DFT results

- SrPd2As2(100) slab (space group I4/mmm), 4.4 Å thick: r2SCAN (remark: doubtful) work function φ 3.77 eV
- HfMo(010) slab (space group Cmmm), 7.4 Å thick: optB86b-vdW work function φ 4.43 eV